| Formula | Symmetry | Case | Theory | Remark | Result | observed |
|---|---|---|---|---|---|---|
| PbSe (111) [Fm-3m] grown on CaMg2As2 (0001) [P-3m1] | - | - | r2SCAN+rVV10 with HSE06 band edges | - | VBO (PbSe − CaMg2As2) -0.0883 eV; CBO (PbSe − CaMg2As2) -1.62 eV | - |
| Al (111) [Fm-3m]/BaAgSb (0001) [P63/mmc] | - | - | r2SCAN+rVV10 | this method failed a lab check: work of separation | work per unit area to separate the interface into two free surfaces 0.604 J m⁻² | - |
| monolayer phosphorene on Pt3Sn(111) | - | - | r2SCAN+rVV10 with HSE06 band edges | the sheet didn't stay whole; this method failed a lab check: a barrier's change between two contacts, against spectra | n-type Schottky barrier height 0.460 eV; p-type Schottky barrier height 1.06 eV | - |
| Fm-3m Rb2O(110) on I-42d CuInS2(110) | - | - | r2SCAN+rVV10 with HSE06 band edges | - | VBO (Rb2O − CuInS2) 0.623 eV; CBO (Rb2O − CuInS2) 2.18 eV | - |
| CdTe (110) with an Os overlayer | - | - | r²SCAN | - | γ_int 2.47 J m⁻² | - |
| InAs1−xPx (x = 0.875)/InP heterojunction (substrate: InP(001)) | - | - | HSE06 + SOC | - | CBO (InP − InAs0.125P0.875) 0.0577 eV; VBO (InAs0.125P0.875 − InP) 0.0924 eV; theoretical E_g(InAs0.125P0.875) 1.23 eV; theoretical E_g(InP) 1.38 eV | - |
| ZrTe2 (0001) [P-3m1]/La2O3 (0001) [P-3m1] | - | - | r2SCAN+rVV10 | - | minimum distance across the interface d_min 3.53 Å; interfacial dipole 0.0286 eV | - |
| AuI (001) [P42/ncm] grown on AlP (110) [F-43m] | - | - | r2SCAN+rVV10 with HSE06 band edges | - | VBO (AuI − AlP) 0.962 eV; CBO (AuI − AlP) 0.799 eV | - |
| F-43m CuBr(110) on F-43m GaAs(110) | - | - | r2SCAN+rVV10 with HSE06 band edges | - | VBO (CuBr − GaAs) -0.602 eV; CBO (CuBr − GaAs) 0.279 eV | the interface of GaAs with CuBr: valence band offset 0.85 eV (in size, photoemission), conduction band offset 0.74 eV (in size, photoemission) |
| Mg2Ir5SiB2 | P4/mbm | partner: Cu(111), face: (0 0 1) | r²SCAN | - | W_adh with Cu(111) (DFT, r²SCAN) 3.64 J m⁻²; wetting ratio with the copper (111) surface calculated using the r²SCAN meta-GGA 1.16 | - |
| Mn5Si3-type Y5Si3 | - | - | r²SCAN | - | modulus of rigidity 57 GPa; Young's modulus of elasticity 136 GPa | - |
| Ibam Ba2ZnAs2(110) on R-3m Ge4As2Te7(0001) | - | - | r2SCAN+rVV10 with HSE06 band edges | - | VBO (Ba2ZnAs2 − Ge4As2Te7) 0.00834 eV; CBO (Ba2ZnAs2 − Ge4As2Te7) 0.960 eV | - |
| ZrAl3 (001) [I4/mmm]/Mo3Te4 (11-20) [R-3] | - | - | r2SCAN+rVV10 | - | work per unit area to separate the interface into two free surfaces 1.45 J m⁻²; minimum distance across the interface d_min 2.54 Å; contact potential difference -0.911 eV | - |
| NiAl (110) [Pm-3m]/BiFeO3 (11-20) [R3c] | - | - | r2SCAN+rVV10 | this method failed a lab check: work of separation | work per unit area to separate the interface into two free surfaces 1.89 J m⁻² | - |
| DyH2 (111) [Fm-3m]/PbI2 (0001) [P63mc] [4H polytype] | - | - | r2SCAN+rVV10 | this method failed a lab check: work of separation | work per unit area to separate the interface into two free surfaces 0.262 J m⁻² | - |
| TiN (100) [Fm-3m]/Cu2ZnGeS4 (110) [I-42m] | - | - | r2SCAN+rVV10 | this method failed a lab check: work of separation | work per unit area to separate the interface into two free surfaces 0.685 J m⁻² | - |
| film of Au (111) [Fm-3m] on K3AuO (110) [Pm-3m] | - | - | r2SCAN+rVV10 with HSE06 band edges | this method failed a lab check: a barrier's change between two metals on one substrate | n-type Schottky barrier height 0.903 eV; p-type Schottky barrier height 0.505 eV | - |
| monolayer PdSe2 on ZrSiSe | - | - | r2SCAN+rVV10 with HSE06 band edges | this method failed a lab check: a barrier's change between two contacts, against spectra | n-type Schottky barrier height 1.22 eV; p-type Schottky barrier height 1.02 eV | - |
| Ti4O5 (101) [I4/m]/Ag3AsS4 (010) [Pmn21] | - | - | r2SCAN+rVV10 | this method failed a lab check: work of separation | work per unit area to separate the interface into two free surfaces 3.61 J m⁻² | - |
| LaSF (001) [P4/nmm]/Si (110) [Fd-3m], lattice match 2 | - | - | r2SCAN+rVV10 | - | work per unit area to separate the interface into two free surfaces 0.951 J m⁻²; minimum distance across the interface d_min 2.22 Å; interfacial dipole -0.587 eV | - |
| AlSb (110) [F-43m]/SiO2 (10-11) [P3221], lattice match 2 | - | - | r2SCAN+rVV10 | - | minimum distance across the interface d_min 1.70 Å | - |
| Ag dissolved in Ni at 600 K | - | - | r²SCAN | - | intergranular segregation free energy -0.625 eV; lowest site segregation energy ΔE_seg -0.917 eV; misfit volume ΔV 6.73 Å³ | - |
| TaC (100) [Fm-3m]/Cu (100) [Fm-3m], lattice match 4 | - | - | r2SCAN+rVV10 | - | work per unit area to separate the interface into two free surfaces 2.44 J m⁻²; minimum distance across the interface d_min 1.99 Å; contact potential difference -0.908 eV | - |
| Pt (111) [Fm-3m]/La2Pd2O5 (110) [P42/m] | - | - | r2SCAN+rVV10 | this method failed a lab check: work of separation | work per unit area to separate the interface into two free surfaces 1.89 J m⁻² | - |